BaFe4O7 (P63/m), (0001) surface, ending in BaO over Fe, from the bulk band edges | DFT-HSE06 | ionization potential: 4.3 eV
half-Heusler ScPtSb (110), terminated by ScPtSb over ScPtSb, from the bulk band edges | DFT-r2SCAN | ionization potential: 4.1 eV